First-principles data

ZrInSeS (No. 160) by LDA -> electronic density of states near the Fermi level (within about 0.2 eV) 0.488 states/eV per atom, mean magnitude of the group velocity on the Fermi surface 4.415 10⁵ m/s
CoAl2Si2 (C2/m), (010) surface, 3.7 Å film by HISS -> electronic density of states near the Fermi level (within about 0.2 eV) 0.207 states/eV per atom
ZrIrSi, (100) film, about 13 Å thick, with Ge for the outermost Si by optB88-vdW -> electronic density of states near the Fermi level (within about 0.2 eV) 0.672 states/eV per atom
D019 Fe3Ge (P63/mmc), (10-11) surface, 6.0 Å film by WC -> electronic density of states near the Fermi level (within about 0.2 eV) 1.050 states/eV per atom, spin polarization near E_F -19.23 %, max. atomic spin moment m_s 2.321 μ_B
(11-20)-oriented Sc4Zn3Al surface (No. 166), 9.4 Å film by HSE12 -> electronic density of states near the Fermi level (within about 0.2 eV) 0.620 states/eV per atom
Mg2YAs2 (P-3m1), (10-11) surface, 13.1 Å film by HSEsol -> electronic density of states near the Fermi level (within about 0.2 eV) 0.282 states/eV per atom
Sc6MnGa5 (Immm), (001) surface, 20.8 Å film by GGA-PBEsol -> electronic density of states near the Fermi level (within about 0.2 eV) 0.427 states/eV per atom
(110)-oriented NbRhAl2 surface (No. 123), 6.2 Å film by GGA-PBEsol -> electronic density of states near the Fermi level (within about 0.2 eV) 0.822 states/eV per atom
(110)-oriented SrLaAgIn surface (No. 216), 5.5 Å film by HSEsol+SOC -> electronic density of states near the Fermi level (within about 0.2 eV) 0.796 states/eV per atom
(101)-oriented Hf4FeGa surface (No. 124), 8.3 Å film by r²SCAN -> electronic density of states near the Fermi level (within about 0.2 eV) 1.107 states/eV per atom
(100)-oriented SrMgPtGa2 surface (No. 44), 8.7 Å film by HSE -> electronic density of states near the Fermi level (within about 0.2 eV) 0.528 states/eV per atom
Ti2Co, thin (001)-oriented layer, about 10 Å thick ({100} on the underlying cubic axes), with V for the outermost Ti by MS-PBEl -> electronic density of states near the Fermi level (within about 0.2 eV) 0.957 states/eV per atom, spin polarization near E_F 53.50 %, max. atomic spin moment m_s 1.599 μ_B
WAg (Cmme), (110) surface, 10.3 Å film by GGA-PBEsol -> electronic density of states near the Fermi level (within about 0.2 eV) 0.598 states/eV per atom
PtPd5Ag4 (P4/mmm), (110) surface, 5.9 Å film by r²SCAN -> electronic density of states near the Fermi level (within about 0.2 eV) 0.854 states/eV per atom
IrRhNi2Al4 (R-3m), (11-20) surface, 8.3 Å film by r²SCAN -> electronic density of states near the Fermi level (within about 0.2 eV) 0.373 states/eV per atom
(110)-oriented TaCo5Al4 surface (No. 123), 7.9 Å film by r²SCAN -> electronic density of states near the Fermi level (within about 0.2 eV) 0.724 states/eV per atom